DFT results

Crystal & System & Functional & EA [eV] \\
\hline
GeSe & 2D sheet & PW91 & 3.48 \\